DFT results

DFT-r2SCAN run on SrTeO3 (P21/c, #14), T = 300 K finished: lattice thermal conductivity within one 100 nm grain (a) = 1.3 W/(m K), lattice thermal conductivity within one 100 nm grain (b) = 1.8 W/(m K), lattice thermal conductivity within one 100 nm grain (c) = 1.7 W/(m K)
r²SCAN+rVV10 run on ZnRb2GeSe4 (I-42m, #121), T = 300 K finished: lattice thermal conductivity (a) = 1.1 W/(m K), lattice thermal conductivity (b) = 1.1 W/(m K), lattice thermal conductivity (c) = 3.3 W/(m K)